1. Hf$_{2}$SnSe$_{4}$Te$_{2}$ (space group P3m1): rVV10 density of electronic states g(E) within roughly 0.2 eV on either side of the Fermi level 0.233 states/eV per atom, G$_{VRH}$ 14.72 GPa, Young's modulus E in the Hill approximation 38.14 GPa, elastic stiffness c11 81.58 GPa, elastic stiffness c12 25.12 GPa, elastic stiffness c13 12.80 GPa